Computed values

The (101) facet of PdSi (palladium monosilicide) (space group P4/nmm) (film 11.3 angstroms in thickness) was studied in PBE, where its surface energy per unit area equals 1.32 J/m2.
an Ag2NiSn(100) slab (space group P4/nmm) (film 6.2 angstroms in thickness) was studied in PBEsol, where its surface energy per unit area equals 1.14 J/m2.
Within MACE-MPA-0 (machine-learned potential), a Fe4Ni(100) slab (space group C2/m) (film 5.8 angstroms in thickness) is found to have a surface energy per unit area of 2.67 J/m2.
The (100) surface of orthorhombic NiGe (space group Pnma) (8.0 Å film) was studied in PBE (remark: doubtful: it includes the strain energy of another functional's geometry), where its surface energy per unit area equals 1.67 J/m2.
a ScNbB2(100) slab (space group Pmn21) (film 9.5 angstroms in thickness) was studied in LDA (remark: doubtful: it includes the strain energy of another functional's geometry), where its surface energy per unit area equals 2.97 J/m2.
Within PET-OMAD-S (machine-learned potential), an ordered Mg0.5Cd0.5Se(11-20) slab (space group P3m1) (film 10.7 angstroms in thickness) is found to have a surface energy per unit area of 0.37 J/m2.
The (10-10) surface of IrCuAl2 (space group P63mc) (10.8 Å film) was studied in revPBE (remark: doubtful: it includes the strain energy of another functional's geometry), where its surface energy per unit area equals 1.92 J/m2.
a Co2NiSi6(100) slab (space group I4/mmm) (film 7.6 angstroms in thickness) was studied in r2SCAN (remark: doubtful: it includes the strain energy of another functional's geometry), where its surface energy per unit area equals 1.86 J/m2.
Within PBE+D3(BJ), a hexagonal sodium antimonide(0001) slab (space group P63/mmc) (film 14.3 angstroms in thickness) (remark: doubtful: it includes the strain energy of another functional's geometry) is found to have a surface energy per unit area of 0.41 J/m2.
Experimentally, ZrO2 (tetragonal, P42/nmc) has a mean surface energy of 0.9 J/m² (powder, nanostructure, surface enthalpy, nanocrystalline, area from XRD crystallite size, oxide melt solution calorimetry). Within LDA, a tetragonal zirconia(100) slab (film 5.4 angstroms in thickness) (remark: doubtful: it includes the strain energy of another functional's geometry) is found to have a surface energy per unit area of 2.01 J/m2.
In experiments on Pt (Fm-3m), the mean surface energy is 2.28 J/m² (solid at melting point). Within MEAM (force field), the (001) facet of Pt (platinum) (film 15.9 angstroms in thickness) is found to have a surface energy per unit area of 2.27 J/m2.
Within PBE, the (100) surface of tetragonal ZrOS (space group P4/nmm) (9.0 Å film) is found to have a surface energy per unit area of 0.73 J/m2.